We ran PBEsol on Ti3Pt3GeSi2 [Imm2, #44] (remark: doubtful) and found that its mean electronic dielectric constant ε∞ is 18.35 and its orientationally averaged refractive index in the long-wavelength limit is 4.284.
When In2GaAlP4 [R3m] is calculated with PBEsol (remark: doubtful), the static relative permittivity is 13.
When RuNi2Cu [P-6m2, #187] (-1.5% uniaxial deformation along [1-100]) is calculated with r2SCAN, the mean atomic volume is 12 Å³/atom.
We ran r2SCAN on SnGe [C2/m] (remark: without LO-TO splitting) and found that its highest phonon wavenumber at q = 0 (without LO–TO splitting) is 263 cm⁻¹.
When Sn2MnTe4 [C2/m, #12] is calculated with rev-vdW-DF2+SOC, the magnetic moment per atom is 0.5 Bohr magnetons per atom.
We ran r2SCAN+D3(BJ) on SrAcGaO4 [I4mm, #107] (remark: without LO-TO splitting) and found that its highest phonon wavenumber at q = 0 (without LO–TO splitting) is 635 cm⁻¹.
When Mg2ZnO3 [P4/nmm, #129] (+3% uniaxial deformation along [100]) is calculated with HSE06, the computed minimum direct band gap is 4.759 eV.
We ran r2SCAN+rVV10 on L12 TaRh3 [Pm-3m, #221] (-1.2% uniaxial deformation along [001]) and found that its DOS within ~0.2 eV of EF is 0.478 states/eV per atom, its average electron speed at the Fermi level is 5.634 10⁵ m/s, its ΔE vs. the undeformed cell is 2.249 meV per atom and its applied uniaxial stress (σ > 0 for tension) is -4.061 GPa.
We ran mBJ on Pb2ScNbO6 [R-3] and found that its effective mass of electrons is 0.92 m_0.
We ran HSEsol on LiCa2NSe [P4/mmm, #123] (keeping the LiCa2NTe lattice) and found that its computed minimum direct band gap is 1.820 eV.
When L12 TiAl3 [Pm-3m, #221] is calculated with GW (G₀W₀@PBE), the computed electronic band gap is 0.0 eV. Experimentally, TiAl3 (phase not stated) has a band gap of 0 eV (metallic, no gap).
When chalcopyrite BeGeAs2 is calculated with OFR2, the computed minimum direct band gap is 1.208 eV.
We ran PBEsol on KNaCdTe2 [I-4m2] (remark: doubtful) and found that its static relative permittivity is 17.
We ran rSCAN on Nb4WCN4 [P-6m2, #187] and found that its mean atomic volume is 11 Å³/atom.
We ran PET-MAD-S 1.6 (machine-learned potential) on Y2PTe [R-3m, #166] and found that its G_VRH is 37.83 GPa, its modulus of elasticity (Hill average) is 93.90 GPa, its c11 is 108.0 GPa, its c12 is 29.68 GPa, its c13 is 40.94 GPa and its c33 is 105.6 GPa.
We ran SG4 on Hg2SeTe [P3m1, #156] (remark: without LO-TO splitting) and found that its highest phonon wavenumber at q = 0 (without LO–TO splitting) is 167 cm⁻¹.
We ran PBEsol on Co4Pt [Immm, #71] (keeping the Co4Ni lattice) and found that its magnetic moment per atom is 1.3 Bohr magnetons per atom.
When Zr2SnS6 [C2/m, #12] is calculated with r2SCAN+rVV10, the ρ is 3.939 g/cm^3, the average nearest-neighbor distance is 2.538 Å, the a is 13.40 Å, the unit-cell edge length b is 3.661 Å, the cell length c is 8.765 Å and the β (conventional cell) is 104.6 degrees.
When SrMg2Si2 [I4/mmm, #139] is calculated with r2SCAN, the intrinsic resistivity at 300 K is 45 uOhm cm.
We ran HSE06 on HfNb2N [P4/nmm] and found that its B0 is 212 GPa.
We ran PBEsol on LiBeBi [P63mc, #186] and found that its computed minimum direct band gap is 0.720 eV.
When SnZr3STe7 [P3m1, #156] (ε_biax = -1.2% in the (0001) plane) is calculated with MS-PBEl, the DOS within ~0.4 eV of EF is 0.313 states/eV per atom.
When Mg2ZnC3N6 [C2/m, #12] is calculated with GLLB-SC, the hole conductivity effective mass (directional harmonic mean) is 1.149 m_0.
When CuRh2Zn [I-4m2] is calculated with PBEsol, the B0 is 208 GPa.
When KBaSb [F-43m, #216] is calculated with RPA@r2SCAN, the enthalpy of formation is -0.9 eV/atom.
We ran r2SCAN on rock-salt BaO [Fm-3m, #225] (ε_biax = -0.5% in the (110) plane) and found that its ΔE vs. the undeformed cell is 0.577 meV per atom and its average in-plane stress (tensile positive) is -0.672 GPa.
We ran PBEsol on Ni2AgSb [Fm-3m, #225] and found that its enthalpy of formation is 0.0 eV/atom.
We ran HSE06 on BaSr2NiO4 [C2/c, #15] (7.5 GPa) and found that its mean atomic volume is 15 Å³/atom.
We ran LDA on ZnAlGaSe4 [I-4, #82] and found that its c33 is 74.59 GPa, its c44 is 39.37 GPa, its highest Γ-point phonon frequency of the simulation cell is 374.9 cm⁻¹, its ZnAl2Se4–ZnGa2Se4 mixing energy (I-4 endmembers as reference) is 1.819 meV per atom, its ν_VRH is 0.253 and its longitudinal acoustic velocity (polycrystalline average) is 4.123 km/s.
We ran PBEsol on K2SrCd2S4 [C2/m, #12] and found that its G_VRH is 12.33 GPa, its modulus of elasticity (Hill average) is 31.89 GPa, its ν_VRH is 0.293, its longitudinal acoustic velocity (polycrystalline average) is 3.429 km/s and its polycrystalline shear wave velocity is 1.855 km/s.
We ran PBEsol on CuInGe [F-43m] (remark: without LO-TO splitting) and found that its highest phonon wavenumber at q = 0 (without LO–TO splitting) is 172 cm⁻¹.
We ran LDA on Lu2CuO4 [Cmce, #64] (remark: doubtful: it includes the strain energy of another functional's geometry) and found that its enthalpy of formation is -2.8 eV/atom.